PET-MAD-S 1.6 (machine-learned potential) predicts that ordered Nb₀.₅Ta₀.₅N [P6̄m2, no. 187] (P6̄m2-type order, 62% pairs of dissimilar atoms) has an energy relative to the P6̄m2 ordering with 25% unlike pairs of -2.565 meV per atom.